DFT results

PBEsol gives neutral V_Ta in TaNbC2 (space group P3m1) (36-atom host supercell) a DOS within ~0.4 eV of EF of 0.591 states/eV per atom.
PW91 predicts that Ta2O5(010) surface (space group Cmmm) (19.7 Å slab) has an electron affinity χ of 4.74 eV. Measurements on Ta2O5 (phase not stated) find an electron affinity of 3.3 eV.